Calculations on a (11$\bar{2}$0) slab of rubidium scandium sulfide (RbScS$_{2}$) (R$\bar{3}$m) (7.6 Å thick film) with HISS yield a calculated smallest direct gap of 3.714 eV.
With optB88-vdW, we obtain for a (100) slab of SiSn (C2) (3.8 Å film with H-terminated surfaces) a calculated smallest direct gap of 3.398 eV.